Simulation summary

crystal	symmetry	case	theory	remark	result
Zn2AgBa	R-3m	neutral B interstitial (B_i), 32-atom simulation cell	WC	-	density of states within about 0.4 eV of the Fermi energy 0.562 states/eV per atom
TiWC2	P31m	Ta replacing Ti (Ta_Ti) (3-fold site), 1/9 substitution	r²SCAN	-	density of states within about 0.4 eV of the Fermi energy 0.415 states/eV per atom
BiSn3Mg4Ba2	P-4m2	-	rev-vdW-DF2	-	density of states within about 0.4 eV of the Fermi energy 0.202 states/eV per atom
Pt7Sb	Fm-3m	In substituting for Sb, 12.5% In	LDA	-	density of states within about 0.4 eV of the Fermi energy 1.050 states/eV per atom
ordered Hf0.5Zr0.5Cr2	F-43m	-	HSE06	-	density of states within about 0.4 eV of the Fermi energy 0.503 states/eV per atom
ZrHf4CN4	I4mm	As replacing N (As_N) (site 1 of 4), 1/20 substitution	r²SCAN+D3(BJ)-ATM	-	density of states within about 0.4 eV of the Fermi energy 0.262 states/eV per atom
Ni12Pt3Fe	Fmmm	Mn replacing Ni (Mn_Ni) (next to 8 Ni and 4 Pt), 1/24 substitution	r²SCAN	-	density of states within about 0.4 eV of the Fermi energy 0.916 states/eV per atom; spin polarisation of the electronic states near the Fermi level -65.49 %; total spin magnetic moment of the cell 30.28 μ_B; largest atomic spin magnetic moment 3.812 μ_B
ordered PtS0.5SeTe0.5	Pm	-	BEEF-vdW	-	density of states within about 0.4 eV of the Fermi energy 0.269 states/eV per atom
ordered ZrIn0.5Al0.5	P4/mmm	neutral vacant Zr site (Va_Zr), 32-atom simulation cell	r²SCAN	doubtful: the average over energy may be far from the value at the Fermi level itself, and can even change the other way	density of states within about 0.4 eV of the Fermi energy 0.621 states/eV per atom
V3Co	Pm-3n	Zn substituting for V, 1 in 24	r²SCAN+SOC	-	density of states within about 0.4 eV of the Fermi energy 0.873 states/eV per atom
ZrAu	P4/nmm	-	SOGGA	-	density of states within about 0.4 eV of the Fermi energy 0.560 states/eV per atom
PdSr3	Cmcm	Hf replacing Sr (Hf_Sr) (14-fold site), 1/18 substitution	SCAN+rVV10	-	density of states within about 0.4 eV of the Fermi energy 0.831 states/eV per atom
tetragonal yttrium dicarbide	-	Nb replacing Y (Nb_Y), 1/8 substitution	HSE12s	-	density of states within about 0.4 eV of the Fermi energy 0.224 states/eV per atom
MnAl	Pm-3m	Pt substituting for Mn, 25% Pt	HSE06	-	density of states within about 0.4 eV of the Fermi energy 0.287 states/eV per atom; spin polarisation of the electronic states near the Fermi level -31.85 %; total spin magnetic moment of the cell 10.76 μ_B; largest atomic spin magnetic moment 3.872 μ_B
Co2B (dicobalt boride)	I4/mcm	vanadium replacing Co, 25% V substitution	vdW-DF-cx	-	density of states within about 0.4 eV of the Fermi energy 1.002 states/eV per atom; spin polarisation of the electronic states near the Fermi level -13.84 %; total spin magnetic moment of the cell 2.145 μ_B; largest atomic spin magnetic moment 0.779 μ_B
CoFeBaP2	I-4m2	-	r²SCAN	-	density of states within about 0.4 eV of the Fermi energy 0.469 states/eV per atom
Al8Ni4Ca	C2/m	neutral vacant Al site (Va_Al) (10-fold site), 26-atom simulation cell	LDA	-	density of states within about 0.4 eV of the Fermi energy 0.434 states/eV per atom
Mg9Si5	P6_3/m	In replacing Si (In_Si) (site 3 of 3), 1/10 substitution	r²SCAN	-	density of states within about 0.4 eV of the Fermi energy 0.151 states/eV per atom
Ga4N2AsSb	P-4m2	-	mBEEF	doubtful	density of states within about 0.4 eV of the Fermi energy 0.178 states/eV per atom
Sc9Al3N2	P-3m1	neutral Sc vacancy (14-fold site), 28-atom cell	HSE06	-	density of states within about 0.4 eV of the Fermi energy 0.580 states/eV per atom
ZnTi2Sb3	P-4m2	neutral vacant Sb site (Va_Sb) (5-fold site), 24-atom simulation cell	r²SCAN	-	density of states within about 0.4 eV of the Fermi energy 0.670 states/eV per atom
AgBa6N	R-3	-	r²SCAN	-	density of states within about 0.4 eV of the Fermi energy 1.062 states/eV per atom
Pt8Ti	I4/mmm	Au replacing Ti (Au_Ti), 20% Au substitution	LDA	-	density of states within about 0.4 eV of the Fermi energy 0.977 states/eV per atom
ordered Sn0.5Ge0.5	P-4m2	neutral Cu interstitial (Cu_i), 32-atom simulation cell	HSE06	-	density of states within about 0.4 eV of the Fermi energy 0.107 states/eV per atom
Mo3Al2C	P4132	Si substituting for Al, 1 in 8	r²SCAN	-	density of states within about 0.4 eV of the Fermi energy 0.588 states/eV per atom
Cr6MgP4	P-6m2	-	HISS	-	density of states within about 0.4 eV of the Fermi energy 0.256 states/eV per atom; spin polarisation of the electronic states near the Fermi level -48.19 %; largest atomic spin magnetic moment 2.537 μ_B
Ir4MgSr2Sb3	P-4m2	Sn replacing Sb (Sn_Sb) (5-fold site), 1/12 substitution	PBEsol	-	density of states within about 0.4 eV of the Fermi energy 0.497 states/eV per atom
Zn3IrNi2La3	P-6	-	LAK	-	density of states within about 0.4 eV of the Fermi energy 0.626 states/eV per atom
Rh6LaSi4	P-6m2	As replacing Si (As_Si) (8-fold site), 1/12 substitution	TM	-	density of states within about 0.4 eV of the Fermi energy 0.376 states/eV per atom
D022 VAl3	I4/mmm	La substituting for V, 1 in 9	HSE06	-	density of states within about 0.4 eV of the Fermi energy 0.215 states/eV per atom
In2CuNiPd	P3m1	neutral vacant Ni site (Va_Ni), 30-atom simulation cell	r²SCAN-L	-	density of states within about 0.4 eV of the Fermi energy 0.483 states/eV per atom
Bi3In4Au4Sb	Cm	neutral vacant Au site (Va_Au) (next to 4 Bi, 3 In and 1 Sb), 36-atom simulation cell	PBEsol	-	density of states within about 0.4 eV of the Fermi energy 0.436 states/eV per atom